Simulation summary

HSE06 gives Ag1 Pd1 Zr4 in P4/mmm an electronic density of states near the Fermi level (within about 0.4 eV) of 0.475 states/eV per atom.
r2SCAN-L gives Au7Sb3 in C2/m (remark: doubtful: it includes the strain energy of another functional's geometry) a heat of formation of 0.10 eV/atom.
PBEsol gives Ag2 As1 Bi1 Cu4 Se8 in Amm2 an electronic density of states near the Fermi level (within about 0.4 eV) of 0.479 states/eV per atom and a mixing energy relative to AgCu₂AsSe₄ and AgCu₂BiSe₄ in the I4̄2m structure of 9.305 meV atom⁻¹.
PBEsol gives a neutral Ag interstitial in Au4Ag7Sb in C2/m (36-atom cell, from the pure elements) a formation enthalpy of 2.57 eV.